Simulation summary

the reaction HCOOH* → CHOH* + O* on Ru(0001) precovered with 1.9 (EtCp) per nm² (1.59 nm² cell) was studied in optB88-vdW//rev-vdW-DF2 (remark: the same calculation in rev-vdW-DF2 missed its lab check on clean surfaces' barriers; the clean surface's cell may differ in width), where its ΔE_TS relative to the clean surface (gas-phase reference for both) equals 0.16 eV. Within rev-vdW-DF2, CCHCHCHCO* → CCHCHCHC* + O* on Rh(111) with 7.9 × 10¹⁴ O atoms/cm² present beforehand (periodic surface cell of 1.01 square nanometres) (remark: this method missed its lab check on clean surfaces' barriers; the barrier may be too high, as the path starts above the reactants' lowest state; the layer rearranges into a higher form than its reference, and a lower one may exist; the search may have missed a lower arrangement of the layer) is found to have a ΔE_TS relative to the clean surface (gas-phase reference for both) of 2.60 eV. *Mo(C6H6)2 → *Mo(C6H6) + *C6H6 on Mo(110) (C6H6 precoverage 1.7 nm⁻²) (periodic surface cell of 1.75 square nanometres) was studied in optB88-vdW//rev-vdW-DF2 (remark: the same calculation in rev-vdW-DF2 missed its lab check on clean surfaces' barriers; the clean surface's value is doubtful; DFT didn't follow the whole path; it binds differently on the clean surface), where its ΔE_TS relative to the clean surface (gas-phase reference for both) equals -0.15 eV. the dissociation of adsorbed HCHO into adsorbed CH2 and O on F-precovered Ir(111) (13.6 F atoms per nm²) (periodic surface cell of 1.03 square nanometres) was studied in RPBE//rev-vdW-DF2 (remark: the barrier may be too high, as the path starts above the reactants' lowest state; the clean surface's value is doubtful), where its ΔE_TS relative to the clean surface (gas-phase reference for both) equals 0.27 eV.